Computed values

[r²SCAN + T-matrix] C in Fd-3m, Zn on C's site, charge +1, 3 unpaired electrons (remark: not checked against measurements; leaves out scattering by the defect's spin or reorientation): lowest resonant phonon-scattering frequency, sharp or broad, from the scattering phase shifts = 7.0 THz
[HSE06 (partly with r²SCAN force constants) + T-matrix] monoclinic HfO2, Cr atom occupying a Hf lattice site (Cr_Hf), q = -1, 3 unpaired spins (remark: not checked against measurements; the defect's scattering is probably a little low; a charged defect's resonance can depend on the cell's size; leaves out scattering by the defect's spin or reorientation; the host's anharmonic force constants fit less well than usual): lowest resonant phonon-scattering frequency, sharp or broad, from the scattering phase shifts = 4.5 THz
[HSE06 (partly with r²SCAN force constants) + T-matrix] ZnInGaO4 in R3m, Co on Ga's site, ordered model, neutral, 2 unpaired electrons (remark: not checked against measurements; leaves out scattering by the defect's spin or reorientation; the real, disordered material conducts heat much less well): lowest resonant phonon-scattering frequency, sharp or broad, from the scattering phase shifts = 5.4 THz
[r²SCAN + T-matrix] 3C-GaP, Sb atom occupying a Ga lattice site (Sb_Ga), neutral charge state (remark: not checked against measurements; its structure depends on the supercell's size): lowest resonant phonon-scattering frequency, sharp or broad, from the scattering phase shifts = 1.2 THz